DFT results

## Bi3SeS3 [P21/m], (010) surface, 3.8 Å film
HSEsol results
work function: 4.65 eV

## Ru2CoNi2Al5(1 1 0) slab [P4mm, No. 99], 6.2 Å film
r2SCAN results
work function: 4.89 eV

## CsF2(0 0 1) slab [I4/mmm, No. 139], 17.8 Å film
r²SCAN+SOC results
work function: 7.17 eV

## Zr2AgAl(1 0 0) slab [I4/mmm, No. 139], 6.4 Å film
PBEsol results
work function: 3.78 eV

## La4N2SSe2(0 1 0) slab [C2/m, No. 12], 6.0 Å film
PBEsol results
work function: 3.21 eV

## Zr3NbAl2C2(11-20) slab [P3m1, No. 156], 4.8 Å film
r²SCAN+D3(BJ) results
work function: 3.50 eV

## Cu8Sb(1 0 0) slab [I4/mmm, No. 139], 7.8 Å film
PBEsol results
remark: doubtful
work function: 4.40 eV

## Mg2La3Ag(1 0 1) slab [P4/mmm, No. 123], 11.0 Å film
PBEsol results
work function: 2.88 eV

## TiIr2RhAl4(11-20) slab [R-3m, No. 166], 10.7 Å film
LDA results
remark: not the ground state
work function: 4.60 eV

## Mo2S2SeTe, Sb substituting for S (site 1 of 2) in a sheet, 1 in 12
r2SCAN results
remark: doubtful
work function: 5.14 eV

## Pd4Ni2Ge2Si(0 1 0) slab [Amm2, No. 38], 10.9 Å film
N12 results
work function: 4.26 eV

## ZrNb2Te6 [C2/m, No. 12], nanosheet, 1 layer
LDA results
work function: 4.91 eV

## ZrNb2CN2(10-10) slab [P-3m1, No. 164], 8.2 Å film
HSE06 results
work function: 4.02 eV

## MgY2Rh3(10-10) slab [P-3m1, No. 164], 12.1 Å film
r2SCAN results
work function: 3.51 eV

## NbMoS3Se [Cm], sheet, 2 layers
LDA results
work function: 6.06 eV

## ScZrSe(1 1 0) slab [P4/nmm, No. 129], 10.7 Å film
PBEsol results
work function: 3.72 eV